Simulation summary

## Mg5Ag6Al in Immm, on the lattice of Mg5Ag6In
PET-MAD-S 1.6 (machine-learned potential) results
K0: 60 GPa

## CaAuF5 in P-1
r2SCAN results
remark: without LO-TO splitting
highest optical phonon frequency at Γ: 604 cm^-1

## BaNbP2O8 in P-3m1
PBEsol+DMFT results
long-time d-shell moment in the paramagnet (maximum over sites): 0.883 μB
maximum short-time (τ = 0) d-shell moment: 1.487 μB

## Mg2Cd3ZnS6 in P2/m
PBEsol results
remark: doubtful: the gap is so narrow that the bands may be crossed or inverted
computed electronic band gap: 0.10 eV

## Mg2HgZnS4 in P3m1
MACE-MPA-0 (machine-learned potential) results
remark: without LO-TO splitting
highest optical phonon frequency at Γ: 360 cm^-1

## TlGaF6 in R-3, +3% biaxial strain in the (0001) plane
G0W0+BSE results
Eb (lowest direct exciton): 1.065 eV
EX (lowest bright state): 5.943 eV
RI at 589 nm (incl. excitons): 1.548

## BaCa2Sn in Cmcm, +1.6% biaxial strain in the (001) plane, other dimensions held
r2SCAN results
mean NN distance: 3.400 angstrom
shortest Ca nearest-neighbour distance: 3.267 angstrom
d_max from Ca to its first coordination shell: 3.304 angstrom

## Ga6AlPSb6 in Imm2
HSE06 results
computed electronic band gap: 0.91 eV

## Nb3CN2 in Immm
r2SCAN+rVV10 results
mean density of states in a window of roughly ±0.2 eV centred on EF: 0.343 states/eV per atom

## CdCr2VO6 in R3, +3% uniaxial strain along [11-20]
HSE06 results
computed electronic band gap: 2.37 eV

## TaPd2Cu in Fmmm
MACE-MPA-0 (machine-learned potential) results
second-order elastic constant C44: 113.1 GPa
highest Γ-point phonon frequency of the simulation cell: 212.5 cm^-1
Poisson's ratio (Voigt–Reuss–Hill average): 0.317
longitudinal wave speed cL in a polycrystal: 4.894 km/s
speed of sound (shear waves, polycrystal): 2.536 km/s
Debye temperature ΘD from the average sound velocity: 343.6 K

## Bi2SO5 in P1, at 7.5 GPa
rMS-RPBEl results
directionally averaged hole effective mass (harmonic mean): 1.427 m_e

## Cu3Ti-type Cu3Sn
PBEsol results
formation energy: -0.02 eV/atom
measured: formation enthalpy -32.8 kJ/mol (orthorhombic Cu3Ti type)

## C2H6Zn in P21/c, at 2 GPa
LDA results
computed electronic band gap: 3.89 eV

## LaCoGe in P4/nmm, spins alternating (110) planes
HSE06 results
mean density of states in a window of roughly ±0.4 eV centred on EF: 0.474 states/eV per atom
largest atomic spin magnetic moment: 1.777 μB

## Zr2IrCo3 in R-3m
RPA@r2SCAN results
formation energy: -0.44 eV/atom